With rev-vdW-DF2, we obtain for the band of the torsion of OH bonded to Si (one mode per cell) at the reacting site after the step O-H* + SiH3(NiPr2) → O-SiH3* + HNiPr2 on a-SiO<sub>2</sub> with 4.1 surface OH sites per nm² (supercell cross-section 1.5 nm²) (remark: not checked against measurements; one small patch, and a learned potential made the glass; the product may have lower forms; less sure, as it couples to atoms that were held) an IR intensity per cell with the field normal to the surface of 16 km/mol.